Mo2 Nb3 W1(001) [Imma], 20.3 Å thin film; SG4; workfunction: 4.5 eV
Mo1 V1(110) [P4/nmm], 10.8 Å thin film; hybrid DFT (HSE06); workfunction: 4.7 eV
Cu1 Pt5(110) [P4/mmm], 7.8 Å thin film; DFT (PBEsol); workfunction: 5.6 eV
Al2 Ga1 Ru3(010) [Cmmm], 6.3 Å thin film; r²SCAN+SOC; workfunction: 4.8 eV
Mg4NiO5 [C2/m], (100) surface, 4.3 Å film; DFT (r2SCAN); workfunction: 4.3 eV
MgIn2 [Cm], (010) surface, 5.0 Å film; DFT (r2SCAN); workfunction: 3.9 eV
Al2 Pt8 Rh1(001) [C2/m], 11.8 Å thin film; DFT (PBEsol); workfunction: 4.9 eV
K1 S2 Yb1, (11-20) film, ~8 Å thick, outermost K replaced by Cs; DFT (PBEsol); workfunction: 4.2 eV
Pd1 Pt2(110) [I4/mmm], 3.9 Å thin film; r²SCAN+D3(BJ)-ATM; workfunction: 5.6 eV
Co3Ni8 [C2/m], (100) surface, 3.8 Å film; hybrid DFT (HSE06) (remark: doubtful); workfunction: 4.1 eV
Au2 Sr1 Zn2(100) [P4/nmm], 9.0 Å thin film; GAM; workfunction: 3.4 eV
C1 Mo2 N2 Ta1(11-20) [P-6m2], 4.3 Å thin film; optB88-vdW; workfunction: 4.5 eV